Simulation summary

At the CCSD(T)-corrected RPA+rSE//r2SCAN+rVV10 level, SiCl4 on low-cristobalite SiO2(101) with OSiMe3 and OH densities of 2.4 and 2.4 per nm², respectively (0.61 intact molecules per nm²) (remark: not checked against measurements; distant slab atoms move, so it may depend on the cell's size; one of several forms of this termination) shows an adsorption energy E_ads (negative = exothermic) of -0.39 eV.
At the r2SCAN+rVV10 level, N2H4 on Si(100)-(2×1) bearing a NH2–H pair on every dimer in the same-side (non-alternating) arrangement along the row (0.85 intact molecules per nm²) (remark: not checked against measurements) shows an adsorption energy E_ads (negative = exothermic) of -0.51 eV.
At the rev-vdW-DF2//r2SCAN+rVV10 level, SiCl2 adsorbed on the hydroxylated (0001) surface of α-Al2O3, with 15.3 bridging OH groups per nm² (0.73 intact molecules per nm²) (remark: not checked against measurements) shows an adsorption energy E_ads (negative = exothermic) of -1.48 eV.
According to ωB97M-V//r2SCAN+rVV10, OH adsorbed on amorphous HfO2 with 6.7 OH per nm² (0.84 intact molecules per nm²) (remark: not checked against measurements; one small patch, and a learned potential made the glass) has an adsorption energy E_ads (negative = exothermic) of -1.37 eV.